When an O atom (bonded to 2 In and 1 Ga; 3.88 Å from the defect) at interstitial H (charge +1; as a hydroxyl; nearest metals Ga at 2.4 Å, In at 2.5 Å, Ga at 2.5 Å, Ga at 2.8 Å and Ga at 3.0 Å) in amorphous In-Ga-Zn-O (In:Ga:Zn = 2:3:1) is calculated with LAK on r²SCAN geometries (remark: such values missed their lab check; a learned potential made the glass; includes a lasting rearrangement of the glass), the ¹⁷O quadrupolar coupling constant C_Q is 4.35 MHz.
When P on Si's site next to a vacancy of Si in alpha-quartz SiO2 (space group P3221) (net spin 2 μB at charge +1 and 1 μB at charge 0) is calculated with HISS (remark: one vibration describes it poorly; such values missed their lab check), the S_HR in charge state +1, from the geometry of charge state 0 is 43, the effective phonon energy ħΩ in charge state +1, along the +1/0 configuration coordinate is 54 meV, the S_HR in charge state 0, from the geometry of charge state +1 is 70, the effective phonon energy ħΩ in charge state 0, along the +1/0 configuration coordinate is 65 meV and the emission linewidth at 0 K for electron capture by the +1 charge state is 0.52 eV.